First-principles data

formula & space group & system & method & remark & result & expt. \\
\hline
LiLa$_2$AuO$_2$Te$_2$ & #115 & (001) in-plane biaxial strain of +0.75% & PBEsol & doubtful & mean electronic relative permittivity 8.842; long-wavelength refractive index (mean over directions) 2.974 & - \\
RbScTe2 & R-3m & -0.5% uniaxial strain along [1-100] & PBEsol & doubtful & mean electronic relative permittivity 8.416; long-wavelength refractive index (mean over directions) 2.901 & - \\
Na3Sr2CaAsSb2 & Amm2 & - & PBEsol & doubtful & mean electronic relative permittivity 9.507; long-wavelength refractive index (mean over directions) 3.083 & - \\
Ga$_3$BP$_3$Sb & #38 & - & r2SCAN+D3(BJ) & doubtful & mean electronic relative permittivity 10.49; long-wavelength refractive index (mean over directions) 3.239 & - \\
CdHgZn2S4 & Cm & +0.75% uniaxial strain along [010] & PBEsol & doubtful & mean electronic relative permittivity 7.025; long-wavelength refractive index (mean over directions) 2.651 & - \\
BeZn$_3$S$_4$ & #215 & - & PBEsol & - & mean electronic relative permittivity 5.888; long-wavelength refractive index (mean over directions) 2.426; birefringence (extraordinary less ordinary index) 0.000 & - \\
HfTiSi2S8 & I-4m2 & - & PBEsol & doubtful & mean electronic relative permittivity 11.21; long-wavelength refractive index (mean over directions) 3.348 & - \\
Y2AlN3 & Immm & - & PBEsol & doubtful & mean electronic relative permittivity 9.322; long-wavelength refractive index (mean over directions) 3.053 & - \\
YLuTa$_2$O$_8$ & #5 & - & PBEsol & - & mean electronic relative permittivity 4.760; long-wavelength refractive index (mean over directions) 2.182 & - \\
ZnIn2SiN4 & I-42m & - & PBEsol & doubtful & mean electronic relative permittivity 6.692; long-wavelength refractive index (mean over directions) 2.587 & - \\
Ca3CdO4 & Cmmm & - & r2SCAN & - & mean electronic relative permittivity 3.887; long-wavelength refractive index (mean over directions) 1.972 & - \\
KNaSn$_2$Br$_6$ & #146 & - & r2SCAN & - & mean electronic relative permittivity 3.658; long-wavelength refractive index (mean over directions) 1.913 & - \\
rhombohedral barium titanium oxide & #160 & - & r2SCAN & - & mean electronic relative permittivity 5.254; long-wavelength refractive index (mean over directions) 2.292; birefringence (extraordinary less ordinary index) -0.109 & BaTiO3 (P4mm): electronic permittivity 5.76 (approximate, square of visible refractive index 2.4), size of the birefringence 0.097 (single crystal, at 450 nm); BaTiO3 (perovskite, P4mm): refractive index 2.4 \\
Ba$_2$AlInO$_5$ & #42 & - & PBEsol+D3(BJ) & - & mean electronic relative permittivity 4.313; long-wavelength refractive index (mean over directions) 2.077 & - \\
Zn$_2$HfTiN$_4$ & #10 & - & N12 & doubtful & mean electronic relative permittivity 11.72; long-wavelength refractive index (mean over directions) 3.423 & - \\
Ag$_2$B$_2$SeTe$_3$ & #5 & (001) in-plane biaxial strain of +3%, no out-of-plane cell relaxation & PBEsol & doubtful & mean electronic relative permittivity 11.41; long-wavelength refractive index (mean over directions) 3.378 & - \\